Computed values

a mean-field microkinetic model on rev-vdW-DF2 (worse than guessing on published processes) gives thermal ALD of TiSi2 on Si-terminated C54-TiSi2(111) from Ti(N(CH3)2)3Cp, then SiH2Cl2 (doses: 10 Pa for 2 s then 100 Pa for 10 s, with 5 s purges) (remark: this model missed its lab check; the model has no sink for the precursor's carbon, so any that stays limits growth; saturation is unsure, as dense layers rebuild the surface; no growth of TiSi2, with solid SiC favoured; that may be false, as this functional puts deposition too far uphill) a net areal density of Si atoms added per cycle at 100 °C of 0.00 atoms/nm², a net areal density of Ti atoms added per cycle at 100 °C of 0.00 atoms/nm², a net areal density of Si atoms added per cycle at 200 °C of 0.00 atoms/nm², a net areal density of Ti atoms added per cycle at 200 °C of 0.00 atoms/nm², a net areal density of Si atoms added per cycle at 300 °C of 0.00 atoms/nm² and a net areal density of Ti atoms added per cycle at 300 °C of 0.00 atoms/nm². a mean-field microkinetic model on optB88-vdW//rev-vdW-DF2 (worse than guessing on published processes) gives thermal ALD of WSi2 on Si-terminated tetragonal WSi2(112) using WOF4 and then SiH2Cl2 (doses: 10 Pa for 2 s then 100 Pa for 10 s, with 5 s purges) (remark: this model missed its lab check; some by-products' volatility is assumed; saturation is unsure, as dense layers rebuild the surface; no growth of WSi2, with solid SiO2 favoured; that may be false, as this functional puts deposition too far uphill) a net areal density of Si atoms added per cycle at 100 °C of 0.00 atoms/nm² and a net areal density of W atoms added per cycle at 100 °C of 0.00 atoms/nm².